Calculated properties

## calcium ferrite in Pna2_1, #33
r2SCAN+U results
magnetic moment: 0.00 μB/atom

## potassium yttrium sulfate in P-3m1, #164
HSE06 results
magnetic moment: 0.00 μB/atom